DFT results

According to HSE12s, intermetallic Ta₈Re (space group I4/mmm) has an average DOS within approximately ±0.2 eV of the Fermi level of 0.839 states/eV per atom.
According to mBEEF, CaAuAs (calcium gold arsenide) (space group P6̄m2) has an average DOS within approximately ±0.2 eV of the Fermi level of 0.241 states/eV per atom and a mean magnitude of the group velocity on the Fermi surface of 4.554 10⁵ m/s.
According to PBEsol, Hf₂ZrO (hafnium zirconium oxide) (space group Cc) ((001) in-plane biaxial strain of -0.5%) has an average DOS within approximately ±0.2 eV of the Fermi level of 0.351 states/eV per atom, a strain energy Es of 0.749 meV/atom and an average in-plane stress (σxx + σyy)/2 (tensile > 0) of -1.397 GPa.
At the BLYP level, NaLi₂WF₆ (sodium lithium tungsten fluoride) (space group R3̄) (remark: doubtful: the average over energy may be far from the value at the Fermi level itself, and can even change the other way) shows an average DOS within approximately ±0.2 eV of the Fermi level of 1.623 states/eV per atom.
According to r2SCAN, ZnHg₂SSe₂ (space group P3m1) has an average DOS within approximately ±0.2 eV of the Fermi level of 0.410 states/eV per atom.
At the r²SCAN+rVV10 level, SnPt₂SSe₅ (space group P3m1) shows an average DOS within approximately ±0.2 eV of the Fermi level of 0.092 states/eV per atom.
At the HISS level, FePt2Ni (space group P4/mmm) shows an average DOS within approximately ±0.2 eV of the Fermi level of 0.201 states/eV per atom, a spin polarisation in the vicinity of the Fermi level of -27.85 % and a highest spin moment of any atom of 3.759 μB.
At the LDA level, intermetallic Nb₄Mo₃Ni₂ (space group P3̄m1) (uniaxial strain ε = -2.25% along [11̄00]) shows an average DOS within approximately ±0.2 eV of the Fermi level of 1.081 states/eV per atom.
At the r2SCAN level, Au3Mg (space group I4/mmm) (+2% uniaxial strain along [001]) shows an average DOS within approximately ±0.2 eV of the Fermi level of 0.285 states/eV per atom, a mean magnitude of the group velocity on the Fermi surface of 11.99 10⁵ m/s, a strain energy Es of 1.149 meV/atom and a stress along the uniaxial loading direction (positive for tension) of 1.143 GPa.
According to OFR2, YGaGe (yttrium gallium germanide) (space group P6₃/mmc) (in the unit cell of YSiGe) (remark: doubtful) has an average DOS within approximately ±0.2 eV of the Fermi level of 0.305 states/eV per atom.
According to PBEsol, intermetallic Ir₃Co₄ (space group R3m) (uniaxial strain ε = -1% along [11̄00]) has an average DOS within approximately ±0.2 eV of the Fermi level of 1.178 states/eV per atom, a spin polarisation in the vicinity of the Fermi level of -27.24 %, a highest spin moment of any atom of 1.768 μB, a strain energy Es of 1.913 meV/atom and a stress along the uniaxial loading direction (positive for tension) of -4.936 GPa.
According to optB88-vdW, BaBiF₆ (barium bismuth fluoride) (space group R3̄m) (external pressure of 8 GPa) has an average DOS within approximately ±0.2 eV of the Fermi level of 0.360 states/eV per atom.
At the MS-PBEl level, L12-ordered CoPt₃ (uniaxial strain ε = +1% along [001]) shows an average DOS within approximately ±0.2 eV of the Fermi level of 1.370 states/eV per atom, a mean magnitude of the group velocity on the Fermi surface of 3.252 10⁵ m/s, a spin polarisation in the vicinity of the Fermi level of -49.26 % and a highest spin moment of any atom of 2.188 μB. In experiments on unstrained CoPt3 (Cu3Au type, Pm-3m), the ordered moment is 1.64 μB (for Co, atomically ordered).
According to BEEF-vdW, Sb2Se5 (space group C2/m) (on the lattice of As2Se5) has an average DOS within approximately ±0.2 eV of the Fermi level of 0.151 states/eV per atom.
According to PBEsol, Gd₃S₂F₄ (space group I4/mmm) (uniaxial strain ε = +3% along [001]) (remark: doubtful: the average over energy may be far from the value at the Fermi level itself, and can even change the other way) has an average DOS within approximately ±0.2 eV of the Fermi level of 2.568 states/eV per atom.
According to GAM, A15 Cr₃Ir (remark: doubtful: the average over energy may be far from the value at the Fermi level itself, and can even change the other way) has an average DOS within approximately ±0.2 eV of the Fermi level of 1.573 states/eV per atom.
According to LDA, MnReB₈ (manganese rhenium boride) (space group P2/m) has an average DOS within approximately ±0.2 eV of the Fermi level of 0.253 states/eV per atom, a spin polarisation in the vicinity of the Fermi level of -7.44 % and a highest spin moment of any atom of 0.521 μB.
According to r2SCAN, Hf5In2Sn (space group I4/mmm) has an average DOS within approximately ±0.2 eV of the Fermi level of 0.712 states/eV per atom.
According to MS-PBEl, D0a NbPt₃ has an average DOS within approximately ±0.2 eV of the Fermi level of 0.606 states/eV per atom.
According to PBEsol, V6NiPd (space group Pm-3) has an average DOS within approximately ±0.2 eV of the Fermi level of 1.510 states/eV per atom.
At the MGGAC level, PbP (lead phosphide) (space group R3̄m) shows an average DOS within approximately ±0.2 eV of the Fermi level of 0.179 states/eV per atom and a mean magnitude of the group velocity on the Fermi surface of 6.917 10⁵ m/s.
According to PBEsol, intermetallic Fe₃Pd (space group Pmmn) has an average DOS within approximately ±0.2 eV of the Fermi level of 1.055 states/eV per atom, a spin polarisation in the vicinity of the Fermi level of -64.52 % and a highest spin moment of any atom of 2.669 μB.
According to HSE06, intermetallic SrCuGa (space group P6₃/mmc) has an average DOS within approximately ±0.2 eV of the Fermi level of 0.672 states/eV per atom.
According to optB86b-vdW, Ba₂SnGeO₆ (space group P4/mmm) ((001) in-plane biaxial strain of +2.4%) has an average DOS within approximately ±0.2 eV of the Fermi level of 0.177 states/eV per atom.
According to LDA+SOC, intermetallic ScTa₂Ga₄ (space group I4/mmm) ((001) in-plane biaxial strain of -0.75%) has an average DOS within approximately ±0.2 eV of the Fermi level of 0.379 states/eV per atom, a strain energy Es of 1.712 meV/atom and an average in-plane stress (σxx + σyy)/2 (tensile > 0) of -2.302 GPa.
According to HSE06, Pb2P2O5 (space group Immm) has an average DOS within approximately ±0.2 eV of the Fermi level of 0.077 states/eV per atom.
According to WC+SOC, intermetallic CuInSn (space group R3̄m) has an average DOS within approximately ±0.2 eV of the Fermi level of 0.373 states/eV per atom.
According to HSE06, intermetallic HfMoNb (space group P4/nmm) has an average DOS within approximately ±0.2 eV of the Fermi level of 0.838 states/eV per atom.
At the PBEsol level, intermetallic Hf₂WCr₂Mo (space group C2/m) shows an average DOS within approximately ±0.2 eV of the Fermi level of 0.551 states/eV per atom.
According to PBEsol, Hf2MoAs6 (space group C222) (on the lattice of Nb2MoAs6) has an average DOS within approximately ±0.2 eV of the Fermi level of 0.610 states/eV per atom.
At the PBEsol level, TaRh2Co (space group Ama2) shows an average DOS within approximately ±0.2 eV of the Fermi level of 0.766 states/eV per atom, a Hill-averaged shear modulus GH of 140.3 GPa, a Young's modulus E in the Hill approximation of 361.6 GPa, a VRH Poisson's ratio of 0.288, a longitudinal sound speed in the polycrystalline material of 5.852 km s⁻¹ and a polycrystalline transverse sound velocity of 3.192 km s⁻¹.
According to PBEsol, Ag₂NiPbO₄ (silver nickel lead oxide) (space group P2/m) (in the unit cell of Na₂NiPbO₄) has an average DOS within approximately ±0.2 eV of the Fermi level of 0.238 states/eV per atom, a spin polarisation in the vicinity of the Fermi level of 60.54 % and a highest spin moment of any atom of 1.291 μB.